First-principles data

We ran r2SCAN meta-GGA on decohesion at a (100) layer of germanium atoms substituting for copper in cubic Cu (Fm-3m) (Ge at the cleaved surface after relaxation, Ge areal density 3.92 nm⁻², i.e. 1 per 4 in-plane primitive cells, uncharged cell, interlayer spacing 1.79 Å at the cut) and found that its q_Bader(Ge) is -0.08 e, its nearest Ge–Cu separation is 2.529 Å and its Ge height above the topmost host atom is 0.11 Å.
We ran r2SCAN meta-GGA on Ge replacing Al in cubic PtAl2 (Fm-3m) and found that its q_Bader(Ge) is 0.28 e, its magnetic moment on the Ge atom is 0 μB, its relaxation volume ΔV_rel is 0.2 Å³, its nearest Ge–Pt separation is 2.56 Å and its nearest Ge–Al separation is 2.96 Å.
When Al on Ge's site next to interstitial H in α-quartz GeO2 (P3121) (charge 0) is calculated with r2SCAN meta-GGA, the Bader charge on a single Ge atom at 3.1 Å from the defect centre is 2.51 e, the Bader charge on a single O atom at 3.2 Å from the defect centre is -1.27 e, the Bader charge on a single O atom at 3.4 Å from the defect centre is -1.26 e, the Bader charge on a single O atom at 3.5 Å from the defect centre is -1.26 e, the Bader charge on a single Ge atom at 3.9 Å from the defect centre is 2.51 e and the Bader charge on a single Ge atom at 4.0 Å from the defect centre is 2.51 e.
When Ge replacing Y adjacent to H at an interstitial site in cubic Y2O3 (Ia-3) (charge 0, on the Y site with 6 O at 2.28 Å, atom: Ge with 3 O at 1.89 to 2.00 Å, part of the defect) is calculated with r2SCAN meta-GGA, the ground-state partial charge on germanium from Bader analysis is 1.32 e.
When Ge on Al's site in AuAl2 (Fm-3m) is calculated with r2SCAN meta-GGA, the q_Bader(Ge) is 0.16 e, the magnetic moment on the Ge atom is 0 μB, the relaxation volume ΔV_rel is 0.9 Å³, the nearest Ge–Au separation is 2.62 Å and the nearest Ge–Al separation is 3.03 Å.
We ran r2SCAN on r2SCAN+rVV10 geometries on a surface Ge atom (bonded to H and 2 Ge, and to O of the adsorbate; 1.5 Å below the adsorbate-free surface's top heavy atom) beside reacted O2 (inserted into a surface Ge-Ge bond) on Ge(100)-(2×1) with one OH and one H coadsorbed on each dimer in a non-alternating arrangement along the row (at a coverage of 0.78/nm²) (remark: other products may be lower) and found that its Bader effective charge of germanium in the ground state is 0.90 e and its Bader charge on Ge in the core-hole state, including the charge of the hole is 0.75 e.
When a Ge atom (in GeH3; bonded to 3 H, and to O of the surface) of reacted GeH4 (split into GeH3 (on O) and H (on Ga)) on bare β-Ga2O3(010) (coverage 0.73 per nm²) is calculated with r2SCAN on r2SCAN+rVV10 geometries (remark: the surface is metastable, as it has a lower form; other products may be lower), the Bader effective charge of germanium in the ground state is 1.58 e, the Bader charge on Ge in the core-hole state, including the charge of the hole is 1.67 e and the change in adsorbate Bader electron population from the ground state to the core-hole state (overestimates electron transfer) is 0.30.
We ran r2SCAN meta-GGA on diffusion of interstitial Ge in cubic ZrN (Fm-3m) and found that its germanium Bader net charge in the minimum-energy state is -0.92 e, its magnetic moment of the germanium atom in the minimum-energy configuration is 0 μB, its relaxation volume in the lowest-energy state is 24.6 Å³ and its shortest Ge-N distance in the lowest-energy state is 1.85 Å.
When a surface Ge atom (bonded to H and 2 Ge, and to Zn of the adsorbate; 0.1 Å above the adsorbate-free surface's top heavy atom) beside reacted ZnMe2 (split into CH3Zn (on Ge) and CH3 (on Si)) on Si0.5Ge0.5(100)-(2×1) with the dangling bond of every dimer atom saturated by one H (at a coverage of 0.82/nm²) is calculated with r2SCAN on r2SCAN+rVV10 geometries (remark: one random arrangement of the alloy; other products may be lower), the Bader effective charge of germanium in the ground state is 0.16 e and the Bader charge on Ge in the core-hole state, including the charge of the hole is -0.08 e.
We ran r2SCAN meta-GGA on vacancy-mediated migration of Ge in cubic RuTi (Pm-3m) (substitutional on the Ru site, paired with V_Ru) and found that its germanium Bader net charge in the minimum-energy state is -1.27 e, its magnetic moment of the germanium atom in the minimum-energy configuration is 0 μB, its relaxation volume in the lowest-energy state is -1.6 Å³, its shortest Ge-Ti distance in the lowest-energy state is 2.68 Å and its shortest Ge-Ru distance in the lowest-energy state is 3.03 Å.
We ran r2SCAN meta-GGA on diffusion of interstitial Ge in cubic TiC (Fm-3m) and found that its q_Bader(Ge) at the transition state is 0.67 e, its magnetic moment of Ge at the transition state is 0 μB, its relaxation volume at the saddle point is 22.5 Å³, its shortest Ge–C separation in the transition-state geometry is 1.80 Å and its shortest Ge–Ti separation in the transition-state geometry is 2.14 Å.
When vacancy-mediated migration of Ge in cubic RhAl (Pm-3m) (substitutional on the Al site, paired with V_Al) is calculated with r2SCAN meta-GGA, the q_Bader(Ge) at the transition state is 0.38 e, the magnetic moment of Ge at the transition state is 0 μB, the relaxation volume at the saddle point is 1.8 Å³, the shortest Ge–Rh separation in the transition-state geometry is 2.53 Å and the shortest Ge–Al separation in the transition-state geometry is 2.99 Å.